the elementary step NH₃* ⟶ NH₂* + H* on a Ru(101̄5) surface precovered with trimethylenemethane, C(CH2)3, at 2.2 nm⁻² (1.35 nm² cell, tmm: trimethylenemethane) was studied in rev-vdW-DF2 (remark: the layer has a lower arrangement that the search missed; counts from the reactant's rearranged layer; the top may be too high, as its layer is in a higher form than the reactant's; the search may have missed a lower arrangement of the layer), where its N-H distance in the transition state (breaking bond) equals 1.44 Å, its magnitude of the transition state's imaginary frequency (rigid slab) equals 1136 cm-1, its net Bader charge on the adsorbate in the transition state equals -0.17 e and its zero-point correction to the forward barrier equals -0.18 eV.

Within DD-PBE0 on HSE06 geometries, the (Be_{Si} + Fᵢ) complex in 4H-SiC (polytype: 4H, defect charge: 0, total spin: 1/2, Si site: hexagonal, approx. defect point group: Cs) is found to have a net spin on all the Be atoms of 0.04 electrons, a net spin on all the C atoms of 0.88 electrons, a net spin on all the F atoms of 0.03 electrons and a net spin on all the Si atoms of 0.05 electrons.

Within r²SCAN + transition-state theory, O-vacancy defect in an a-In-Zn-O film composition of In:Zn = 1:1 (atomic) (N = 162 atoms, sample 5) (remark: a learned potential made the glass; not checked against measurements; corrected for the glass's own relaxation) is found to have a log10 of the defect's diffusivity in cm²/s (charge +2, at 100 °C) of -17.3 and a log10 of the defect's diffusivity in cm²/s (charge +2, at 200 °C) of -14.2.

Within HSE06, near-interface H interstitial in nitrided SiO₂/4H-SiC on the polar faces (in amorphous SiO₂, 0.3 Å from interface 2 (nitrided SiO₂ on C-face 4H-SiC(0001̄)), bonded to 1 N for q = +1 and 1 C for q = -1) (remark: one site in one model; shallow levels aren't counted; includes a wider rearrangement of the stack; its rebonding leaves an atom further out short of a bond) is found to have a stable charge with the Fermi level at the VBM of 4H-SiC of 1 e and a stable charge with the Fermi level at the CBM of 4H-SiC of -1 e.

Si on Ga's site with added H near the interface of Si3N4 on the polar faces of Al0.25Ga0.75N (in Al₀.₂₅Ga₀.₇₅N, 3.2 Å from the metal-polar Al₀.₂₅Ga₀.₇₅N(0001)/Si₃N₄ interface (no. 1)) was studied in HSE06 (remark: one site in one model), where its net spin moment (charge state 0) equals 0.00 μB.

Within r2SCAN, a Zn atom (with a share of the trapped electrons; neighbours O at 1.96 and 1.98 Å; H at 2.00 Å; nearest metal Ga at 2.47 Å; 1.53 Å from the defect) at an O vacancy holding one H (charge -1; as H on metal; the missing O was bonded to 1 In, 1 Ga and 1 Zn; nearest metals Zn at 1.5 Å, Ga at 1.8 Å, In at 2.0 Å, Ga at 2.7 Å and Zn at 3.5 Å) in amorphous oxide with a metal composition of In:Ga:Zn = 2:1:1 (remark: not checked against measurements; a learned potential made the glass; the structure isn't a minimum in HSE06; it may ionize in a larger cell; metals trap two of the electrons, and in HSE06 such forms are almost never as stable as charge +1; without the cell's charged background, about 0.2 eV higher per unit of positive charge; with the core hole its sign may differ) is found to have an initial-state Zn 1s binding-energy shift (relative to its element's mean in the defect-free film) of 1.15 eV and an initial-state Zn 1s binding-energy shift (relative to the same atom without the defect) of 1.09 eV.

Within PBEsol, In ad-cluster of 3 atoms on Pt(111) (putative global minimum, unreacted with the surface) (remark: the same calculation in r2SCAN+rVV10 missed its lab check) is found to have a binding energy per atom against isolated adatoms (positive if bound) of -0.08 eV, an energy to detach one atom as an isolated adatom of -0.13 eV and a binding energy per atom against free atoms (positive if bound) of 3.97 eV.

The (Al_{Si} + V_{O}) complex in zircon-type ZrSiO₄ (charge +2, spin 1/2, about C1 symmetry, nucleus: Si with 4 O at 1.61 to 1.68 Å, 3.31 Å from the atom with the most spin) was studied in r²SCAN on HSE06 geometries (remark: the isotropic part lacks core polarization), where its isotropic ²⁹Si hyperfine coupling a equals 1.60 MHz and its axial ²⁹Si hyperfine coupling b (A∥ = a + 2b) equals -0.40 MHz.